Calculated properties

| compound | symmetry | case | functional | result | experimental value |
|---|---|---|---|---|---|
| Y6SnGeC2 | Fm-3m | - | DFT-r2SCAN | lattice constant a 9.700 Å; density 5.449 g/cm³; mean distance to the nearest neighbour 2.626 Å | - |
| Mg3BN3 | P4/mmm | - | DFT-r2SCAN | lattice constant a 3.077 Å; lattice constant c 7.846 Å; density 2.811 g/cm³; mean distance to the nearest neighbour 1.749 Å; shortest distance from Mg to its first shell of neighbours 2.016 Å; longest distance from Mg to its first shell of neighbours 2.248 Å | Mg3BN3 (tetragonal, high-pressure phase): density 2.8 g/cm³ (calculated from lattice parameters) |
| FeB | P-6m2 | +2.25% biaxial strain in the (11-20) plane | DFT-r2SCAN | lattice constant a 2.666 Å; lattice constant c 2.734 Å; density 6.705 g/cm³; mean distance to the nearest neighbour 2.043 Å; shortest distance from Fe to its first shell of neighbours 2.043 Å; longest distance from Fe to its first shell of neighbours 2.059 Å | unstrained FeB (Pnma): density 6.75 g/cm³ |
| post-perovskite MgGeO3 | Cmcm | - | DFT-r2SCAN | lattice constant a 2.809 Å; lattice constant b 9.342 Å; lattice constant c 6.931 Å; density 5.292 g/cm³; mean distance to the nearest neighbour 1.929 Å; shortest distance from Ge to its first shell of neighbours 1.899 Å | MgGeO3 (ilmenite, R-3): density 4.97 g/cm³ |